Ge1 Si2 Sn1 in Fmm2, #42, +1.5% uniaxial strain along [001] | LDA | ΔE vs. the undeformed cell 1.556 meV/atom | uniaxial stress (+ tensile, − compressive) 1.341 GPa
Al3P2As in I-4m2, +1.5% biaxial strain in the (001) plane | SCAN | ΔE vs. the undeformed cell 3.806 meV/atom | average of the two in-plane principal stresses (tension taken as positive) 1.920 GPa